Computed values

PBEsol on HSE06 geometries predicts that a pair made of a H interstitial defect and Ta incorporated on the Zr sublattice in monoclinic zirconium dioxide (charge -1, spin 1/2, about C1 symmetry, nucleus: O with 2 Zr at 2.03 to 2.16 Å and 1 Ta at 2.07 Å, 2.07 Å from the atom with the most spin) has a ¹⁷O A_iso of 5.47 MHz, a ¹⁷O anisotropic HFCC A_aniso (A∥ = A_iso + 2A_aniso) of -1.46 MHz, a ¹⁷O quadrupole coupling constant of -1.12 MHz and an atomic spin population (Voronoi partitioning) of 0.031 electrons.

r2SCAN on HSE06 geometries gives Ta on Hf's site next to Y on Hf's site in HfO2 (Pca21) (charge +1, spin 1/2, about C1 symmetry, nucleus: O with 3 Hf at 2.05 to 2.28 Å, 2.38 Å from the atom with the most spin) (remark: the electron may be partly the host's own; in a test radical the isotropic part was over 25% off the all-electron value) a ¹⁷O A_iso of -45.8 MHz and a ¹⁷O anisotropic HFCC A_aniso (A∥ = A_iso + 2A_aniso) of -44.3 MHz.

r2SCAN on HSE06 geometries gives a pair made of Si incorporated on the Al sublattice and Ge incorporated on the Al sublattice in alpha-aluminum oxide (charge +1, spin 1/2, about C1 symmetry, nucleus: O with 3 Al at 1.85 to 1.95 Å and 1 Ge at 2.14 Å, 2.14 Å from the atom with the most spin) (remark: this charge is never the stable one; in a test radical the isotropic part was over 25% off the all-electron value) a ¹⁷O A_iso of -66.9 MHz and a ¹⁷O anisotropic HFCC A_aniso (A∥ = A_iso + 2A_aniso) of -11.8 MHz.